First-principles data

crystal & symmetry & case & functional & remark & result \\
\hline
C & Fd-3m & Mg on C's site next to Si on C's site, charge +1, spin 1/2, about Cs symmetry, nucleus: C with 3 C at 1.47 to 1.66 Å and 1 Mg at 1.82 Å, 2.97 Å from the atom with the most spin, mean of 2 alike & PBEsol on HSE06 geometries & probably depends on the cell's size & A$_{iso}$(¹³C) 4.82 MHz; anisotropic ¹³C HFC A$_{aniso}$ (A∥ = A$_{iso}$ + 2A_aniso) 4.31 MHz; spin-up minus spin-down electron count in the atom's Voronoi cell 0.034 electrons \\
4H-SiC & - & Rh interstitial, 4H polytype, charge +2, spin 1/2, about Cs symmetry, nucleus: C with 4 Si at 1.88 to 1.99 Å and 1 Rh at 2.32 Å, 2.32 Å from the atom with the most spin & HSE06 hybrid DFT & - & A$_{iso}$(¹³C) 61.6 MHz; anisotropic ¹³C HFC A$_{aniso}$ (A∥ = A$_{iso}$ + 2A_aniso) 11.0 MHz; spin-up minus spin-down electron count in the atom's Voronoi cell 0.113 electrons; s-orbital spin population in the atom's PAW sphere 0.010 electrons; PAW-sphere p spin population of the atom 0.058 electrons \\
monoclinic ZrO$_2$ & P2$_1$/c & C–N defect pair (C$_{O}$–N$_{O}$), charge +2, spin 1/2, on the O site with 3 Zr at a mean 2.09 Å and the O site with 3 Zr at a mean 2.09 Å, about C1 symmetry, nucleus: C with 1 N at 1.23 Å and 2 Zr at 2.29 to 2.41 Å, part of the defect and with the most spin & HSE06 hybrid DFT & - & A$_{iso}$(¹³C) 16.8 MHz; anisotropic ¹³C HFC A$_{aniso}$ (A∥ = A$_{iso}$ + 2A_aniso) 36.7 MHz; spin-up minus spin-down electron count in the atom's Voronoi cell 0.383 electrons; s-orbital spin population in the atom's PAW sphere 0.008 electrons; PAW-sphere p spin population of the atom 0.180 electrons \\
w-AlN & - & C–C defect pair (C$_{N}$–C$_{N}$), charge +3, spin 1/2, about Cs symmetry, nucleus: C with 1 C at 1.34 Å and 4 Al at 1.93 to 2.30 Å, part of the defect, 1.34 Å from the atom with the most spin & r2SCAN on HSE06 geometries & in a test radical the isotropic part was over 25% off the all-electron value & A$_{iso}$(¹³C) 19.8 MHz; anisotropic ¹³C HFC A$_{aniso}$ (A∥ = A$_{iso}$ + 2A_aniso) 29.0 MHz \\